DFT results

compound; space group; case; method; remark; static dielectric constant κ
Sc2In2AlN5; R3m; -; DFT (r2SCAN); -; 36.8
half-Heusler TiCoAs; -; -; DFT-PBEsol; -; 29.1
trigonal La3 S6 Y1; P3m1, no. 156; -0.5% isotropic strain within the (112̄0) plane; DFT-PBEsol; -; 19.4
monoclinic Ge2 Pb1 Te3; Cm, no. 8; under biaxial strain of +2% in the (001) plane, other dimensions fixed; DFT (r2SCAN); doubtful; 40.9
hexagonal Ag1 Li1 P2 Sr2; P6̄m2, no. 187; -; DFT-PBEsol; doubtful; 24.8
trigonal Ca1 I1 N1 Sr1; P3̄m1, no. 164; under biaxial strain of -1.5% in the (0001) plane, other dimensions fixed; DFT (r2SCAN); -; 13.3
orthorhombic Cu2 Mg1 S2 Si1 Te2; Fmm2, no. 42; -; DFT-PBEsol; doubtful; 12.0
monoclinic In1 N4 Sc2 Y1; P2/m, no. 10; -; DFT-PBEsol; doubtful; 53.1
SrCoO6Br; P312; -; DFT (r2SCAN); -; 10.1
tetragonal Be1 Mg3 Se4; I4̄2m, no. 121; -; DFT-PBEsol; -; 7.8
monoclinic Cd1 Te3 Zn2; Cc, no. 9; under biaxial strain of +1.5% in the (001) plane, other dimensions fixed; DFT (r2SCAN); -; 11.2
monoclinic Ca1 Ge1 O5 Si1; C2/c, no. 15; -; DFT-PBEsol; -; 11.5
trigonal Hf1 O6 Sb1 Y1; P312, no. 149; -; DFT-PBEsol; -; 16.6
rhombohedral ordered IrPTe₀.₇₅S₀.₂₅; R3, no. 146; -; DFT-PBEsol; -; 22.8
rhombohedral ordered Mg₀.₂₅Cd₀.₅Zn₀.₂₅Se; R3m, no. 160; -; DFT (r2SCAN); -; 9.2
orthorhombic ordered Mg₀.₂Cd₀.₄Zn₀.₄S; Imm2, no. 44; -; DFT (r2SCAN); -; 8.4